Computed values

[r2SCAN] single Ar atom inserted into amorphous Ta2N, in the deepest energy well of each simulation box, averaged over boxes (remark: a most stable site has a host atom moved to another place, and a lower one may have been missed; a learned potential made the glass): distance from Ar to the nearest host atom = 2.64 Å, coordination number of Ar = 10.3